Calculated properties

Formula; System; Method; Result
m-phase ZrO2 (P21/c) containing germanium at 3.12% and cerium at 3.12% of all cations; stress-free, one quasi-random Zr30GeCeO64 cell; r2SCAN+rVV10; "mean Z* of Ge 4.49 e; mean Z* of Zr 5.31 e; mean Z* of Ce 5.46 e; mean Z* of O -2.64 e"
tetragonal (P42/nmc) Hf0.5Zr0.5O2 with Ge on 6.25% of the cation sites and Ce on 6.25% of the cation sites; stress-free, one quasi-random Hf14Zr14Ge2Ce2O64 cell; r2SCAN+rVV10; "mean Z* of Ge 3.81 e; mean Z* of Hf 5.34 e; mean Z* of Zr 5.42 e; mean Z* of Ce 5.40 e; mean Z* of O -2.64 e"